substitutional nitrogen (N_O) near the interface in an amorphous Al$_{2}$O$_{3}$-on-InGa$_{3}$Zn$_{2}$O$_{8}$ stack, both layers amorphous, 2.5 Å into the a-InGa$_{3}$Zn$_{2}$O$_{8}$ from interface 1 / r²SCAN (remark: one site in one model; shallow levels aren't counted; includes a wider rearrangement of the stack; a more oxidized form may be more stable) / stable charge with the Fermi level at the VBM of amorphous InGa3Zn2O8 5 e / stable charge with the Fermi level at the CBM of amorphous InGa3Zn2O8 -1 e